Formula	Case	Theory	d<sub>min</sub>(C_ads-W_surf) [angstrom]	Largest change in d(C–F) from the free to the adsorbed molecule [angstrom]
CF adsorbed on bare W(110)	coverage 0.88 per nm², intact	r²SCAN+rVV10	2.09	0.085